sulvanite-type Cu₃TaTe₄ was studied in hybrid DFT (HSE06), where its calculated minimum direct band gap equals 2.28 eV and its calculated Eg (with SOC) equals 1.66 eV.
Within DFT (r2SCAN), Bi₂In₃O₈ (space group C2/m, no. 12) is found to have an elongation of the Wulff shape of 1.04, a Wulff shape flatness of 2.84, a surface area fraction of the dominant form on the equilibrium crystal shape of 58 %, a surface energy weighted by Wulff facet area fractions of 0.47 J/m2 and an energy of formation for a particle 5 nanometres in size of -1.404 eV/atom.
Within DFT (r2SCAN), the (210) surface of LaZn11 (space group I41/amd) is found to have a specific surface energy of 1.13 J/m2.
Ba₃Ni₆V₂O₈(AsO₄)₄ (space group P1, no. 1) was studied in r²SCAN+U+rVV10, where its maximum on-site magnetic moment equals 1.70 μB, its μ0M equals 0.00 T and its magnetic energy difference ΔE = E_other − EFM (lowest-energy other order) equals -5 meV per magnetic atom.
KSnO(AsO₄) (space group Pna2₁, no. 33) was studied in hybrid DFT (HSE06), where its calculated bandgap equals 4.31 eV.
AlZr₃₁N₃₂ (space group Pm3̄m, no. 221) was studied in DFT (r2SCAN), where its modulus of rigidity equals 159 GPa and its Young's modulus equals 397 GPa.
Within r²SCAN+U+rVV10, a (102̄)-oriented surface of Pb₅Ti₅O₁₄ (space group P1, no. 1) (remark: may be polar) is found to have a specific surface energy of 1.13 J/m2.
Within r²SCANh, VO₂(B) (space group C2/m, no. 12) (remark: the magnetic order is undecided) is found to have a net magnetic moment μ of 0.33 Bohr magnetons per atom.
Within DFT (r2SCAN), a (021)-oriented surface of GdZn₃ (space group Pnma, no. 62) is found to have a specific surface energy of 1.28 J/m2.
Within DFT (r2SCAN), a (100)-oriented surface of InAsS₄ (space group I4̄, no. 82) is found to have a specific surface energy of 0.32 J/m2.
Within DFT (r2SCAN), a (010)-oriented surface of PbBi₁₆Mg₇O₄₈ (space group Fmmm, no. 69) is found to have a specific surface energy of 0.94 J/m2.
Within DFT (r2SCAN), K₂Pt₃O₈ (space group C2/m, no. 12) (remark: the magnetic order is undecided) is found to have a net magnetic moment μ of 0.00 Bohr magnetons per atom.
The (110) surface of B2 YIn (space group Pm-3m) was studied in RPBE (remark: on (110), next to In and Y), where its activation barrier Ea for dissociating gaseous N₂ on the surface, calculated with the RPBE functional equals 0.71 eV, its RPBE energy barrier for N₂ dissociation from the molecularly adsorbed state equals 1.22 eV and its N₂ dissociation TS energy (RPBE) equals 0.711 eV.
Within the study of a defect (r²SCAN, against HSE06's band edges), interstitial hydrogen in CsAg₃S₂ (space group C2/m, no. 12) is found to have a ΔHf of the defect at EF = E_VBM + Eg/2 in its most favorable growth limit of 1.05 eV.
Within DFT (r2SCAN), Sc₃Zn₃O (space group Fd3̄m, no. 227) is found to have a calculated density of 5.40 g/cc, a formation energy with respect to competing phases of -8 meV/atom, an energy of cohesion of 4.00 eV/atom and a DOS at EF of 0.51 per eV per atom.
Ta₂W₃Mo₂ (space group R3̄m, no. 166) was studied in DFT (r2SCAN), where its net magnetic moment μ equals 0.00 Bohr magnetons per atom.
Zr8CO3 (space group C2/m) was studied in DFT-PBEsol, where its modulus of rigidity equals 73 GPa and its Young's modulus equals 190 GPa.
Ta₃Co (space group Pm3̄n, no. 223) was studied in DFT (r2SCAN), where its calculated density equals 15.45 g/cc, its formation energy with respect to competing phases equals 95 meV/atom, its energy of cohesion equals 7.19 eV/atom and its DOS at EF equals 0.50 per eV per atom.
Ca2Mg12Pt7 (space group P-6) was studied in DFT (r2SCAN), where its volume per atom equals 19.4 Å³ per atom.
Ga₁₅Mo₈SbO₄₈ (space group Fmm2, no. 42) was studied in r²SCANh, where its heat of formation equals -1.99 eV/atom.
Within the study of a defect (r²SCAN+rVV10, along one configuration coordinate), iridium substituting for phosphorus in AgP₁₅ (space group P1̄, no. 2) is found to have a full width at half height of the defect luminescence band at 300 K of 0.18 eV and a defect Huang-Rhys factor S of 3.8.
A (110)-oriented surface of Fe₃Co₄ (space group I4/mmm, no. 139) was studied in DFT (r2SCAN), where its DFT-r2SCAN adsorption energy of atomic oxygen equals -0.824 eV.
TiP₄O₁₂ (space group Pbcn, no. 60) was studied in DFT (r2SCAN), where its heat of formation equals -2.44 eV/atom.
Within r²SCANh, Zn₁₆Al₁₅SbO₁₆N₁₆ (space group Cm, no. 8) is found to have a volume per atom of 11.1 Å³ per atom.